First-principles data

| Formula | Space group | Case | Functional | Remark | Result |
|---|---|---|---|---|---|
| cubic silver(I) oxide | Fm-3m | - | PBEsol | - | lowest zone-center optical phonon frequency (negative if imaginary) -156.6 cm⁻¹ |
| tetragonal EuVNiAs2 | I-4m2 | - | MACE-MPA-0 (machine-learned potential) | doubtful: it relaxed to a cell whose proportions differ from the given one's by over 8% | lowest zone-center optical phonon frequency (negative if imaginary) 68.99 cm⁻¹ |
| monoclinic Cs2HfCl4Br2 | C2/m | - | HSE06 | - | lowest zone-center optical phonon frequency (negative if imaginary) 29.48 cm⁻¹ |
| orthorhombic Zr2TaNbGe2 | Immm | +3% (001) biaxial strain, out-of-plane dimension fixed | r2SCAN | - | lowest zone-center optical phonon frequency (negative if imaginary) 108.1 cm⁻¹ |
| cubic Lu2CuAu | Fm-3m | - | PET-OMat-S (machine-learned potential) | - | lowest zone-center optical phonon frequency (negative if imaginary) 64.05 cm⁻¹ |
| cubic NaSrP | F-43m | - | PET-OMAD-S (machine-learned potential) | - | lowest zone-center optical phonon frequency (negative if imaginary) 158.6 cm⁻¹ |
| monoclinic Rb2Zn2OSe2 | C2/m | +1% [100] uniaxial strain | r2SCAN | - | lowest zone-center optical phonon frequency (negative if imaginary) 68.96 cm⁻¹; direction-averaged optical dielectric constant 4.360; long-wavelength refractive index n_∞ averaged over polarisation directions 2.088 |
| hexagonal SrCdSi | P63/mmc | - | r2SCAN | - | lowest zone-center optical phonon frequency (negative if imaginary) 73.19 cm⁻¹ |